Crystal & Symmetry & Functional & Remark & Formation energy from the elements [eV per atom] \\
\hline
Ba4F4ICl3 & I4mm & r2SCAN+D4 & doubtful: it includes the strain energy of another functional's geometry & -3.57 \\
WGeSi & I4mm & PBEsol & doubtful: it includes the strain energy of another functional's geometry & -0.21 \\